Simulation summary

La2Mg15In2 (R-3m, No. 166) / DFT (r2SCAN) / Mg–Mg nearest-neighbor distance: 2.93 angstrom / In–In nearest-neighbor distance: 3.00 angstrom / distance between the nearest lanthanum and indium atoms: 3.47 angstrom
GdSF (P4/nmm, No. 129) / DFT (r2SCAN) / C11: 186 GPa / C12: 74.2 GPa / C13: 78.1 GPa / C33: 170 GPa / C44: 57.7 GPa / C66: 74.1 GPa
Ca2MgFe(CO3)4 (P-1, No. 2) / r2SCAN+U / C24: 24.9 GPa / C25: -5.3 GPa / C26: -9.1 GPa / C34: 19.8 GPa / C35: 24.0 GPa / C36: -7.1 GPa
Y2Co2Zn (Immm, No. 71) / DFT (r2SCAN) / mean Y Bader volume: 16.6 Å^3 / mean Co Bader volume: 20.1 Å^3 / mean Zn Bader volume: 19.6 Å^3